Simulation summary

At the r²SCAN+rVV10, quasi-harmonic to first order level, gallium oxide (GaO) (Pnnm, #58) shows a r2SCAN Grüneisen parameter γ at 300 K of 0.43 and a constant-volume thermal pressure coefficient at 300 K from the r2SCAN functional of 0.98 MPa/K.